DFT results

* InKS2 (space group No. 166): SCAN calculated smallest valence-to-conduction band gap at the same k-point 2.607 eV
* BiCdRbI6 (space group No. 149), 4.5 GPa: r2SCAN cell volume per atom 38 Å3/atom
* LaYMo2N6 (space group Amm2), -1.5% biaxial strain in the (010) plane: HSE06 calculated band gap Eg 1.5 eV
* HfZnO3 (space group No. 161): PBEsol (remark: doubtful) c lattice constant 14.30 angstrom
* ZnBa3O (space group No. 221): PBEsol Hill-averaged Poisson ratio 0.313, polycrystalline P-wave velocity 3.150 km/s, aggregate shear-wave velocity VS 1.642 km/s, θD from the mean sound velocity 174.2 K
* Al3PdIr2Zr3 (space group No. 189): BLYP DOS near EF (about ±0.2 eV) 0.487 states/eV per atom
* baddeleyite-type TiO2 (space group P21/c), +3% biaxial strain in the (001) plane, other dimensions held: PBEsol (remark: without LO-TO splitting) top zone-centre optical mode 741 cm-1; vs experimental value: unstrained TiO2 (rutile, P42/mnm): highest zone-centre phonon 826 cm⁻¹ (single crystal, B2g mode)
* Ga3Sb3Te4Se2 (space group P-1): PBEsol ρ 6.425 g cm⁻³, mean distance to the closest neighbouring atom 2.912 angstrom, unit-cell parameter a 7.315 angstrom, b-axis length 7.325 angstrom, c lattice constant 7.341 angstrom, ⟨dNN⟩ (Sb site, 6-fold coordination) 3.022 angstrom
* Al2GaNiAu2Ti3 (space group No. 38), lattice fixed to that of Ti3Rh2NiGaAl2: r2SCAN calculated band gap Eg 0.0 eV
* MoNb4 (space group No. 87), (001) in-plane biaxial strain of +0.5%: PET-OMAD-S (machine-learned potential) cell volume per atom 17 Å3/atom
* Al3B2As5 (space group No. 44), (100) in-plane biaxial strain of -3%: PET-MAD-S 1.6+D3(BJ) (machine-learned potential) (remark: without LO-TO splitting) top zone-centre optical mode 658 cm-1
* Naples yellow (Pb2Sb2O7) (space group No. 12): r2SCAN static εr 14
* EuVNiAs2 (space group I-4m2): HSE06 DOS near EF (about ±0.2 eV) 0.200 states/eV per atom, spin polarisation near the Fermi level 28.59 %, largest atomic spin magnetic moment 6.669 μ_B
* Zr3Te (space group No. 221): MS0 ΔEf -0.4 eV atom⁻¹
* Sn5Mg (space group No. 189), +2.25% uniaxial deformation along [0001], cell otherwise fixed: r2SCAN (remark: doubtful) strain energy 3.285 meV per atom
* CdZnMg4Se6 (space group No. 1): MACE-MPA-0+D3(BJ) (machine-learned potential) bulk modulus K 51 GPa
* Sn2CuPd2 (space group No. 12): r2SCAN unit-cell parameter a 7.633 angstrom, b-axis length 4.416 angstrom, c lattice constant 5.465 angstrom, ρ 9.262 g cm⁻³, mean distance to the closest neighbouring atom 2.701 angstrom, average bond length from Cu to its 6 closest atoms 2.700 angstrom
* Ni5Pd (space group No. 65): EAM (force field) cell volume per atom 12 Å3/atom
* Sn3C3Si2 (space group No. 156): MACE-MPA-0 (machine-learned potential) cell volume per atom 17 Å3/atom
* NiPtTi2Ge2 (space group No. 115): PET-OMat-S (machine-learned potential) (remark: without LO-TO splitting) top zone-centre optical mode 284 cm-1
* Sc2AsSe (space group No. 194): PBEsol ΔEf -1.6 eV atom⁻¹
* AgHg2GaTe4 (space group I-42m), on the lattice of AgCd2GaTe4: HSE06 calculated smallest valence-to-conduction band gap at the same k-point 0.560 eV
* 2H-zinc(II) selenide, [1-100] axis strained uniaxially by +3%: PET-MAD-S 1.6 (machine-learned potential) strain energy 4.921 meV per atom, σ_uniaxial (tensile > 0) 2.329 GPa
* CdBe2Se2Te (space group No. 36): DSH calculated band gap Eg 2.9 eV